Calculations on Sr₆Mn₂Fe₂O₁₃ [Cmmm] with r2SCAN+U yield a bulk elastic modulus of 134 GPa.
Calculations on TaNb₇O₂₀ [Immm] with DFT (r2SCAN) yield a net magnetization of 0.00 μB per atom.